HSE06 (partly with r2SCAN force constants) + T-matrix and Boltzmann transport gives fluorine at an interstitial site in corundum-type gallium sesquioxide (defects of charge -1 at 1×10²⁰ cm⁻³, no scattering by free electrons or holes, mean over crystal directions) (remark: the same calculation in r2SCAN missed its lab check on dopants that give free carriers; the defect's scattering is probably a little low) a 300 K lattice thermal conductivity with phonon MFPs boundary-limited to 20 nm of 5.32 W m⁻¹ K⁻¹, a 300 K lattice thermal conductivity with phonon MFPs boundary-limited to 100 nm of 8.00 W m⁻¹ K⁻¹ and a 300 K lattice thermal conductivity with phonon MFPs boundary-limited to 1000 nm of 11.6 W m⁻¹ K⁻¹.